Calculated properties

At the DFT (r2SCAN) level, CaPdAs (P63/mmc, no. 194) shows a volume of 21.4 Å³/atom.
At the hybrid DFT (HSE06) level, BaCa2BiAs (P4mm, no. 99) shows a computed band gap of 1.77 eV.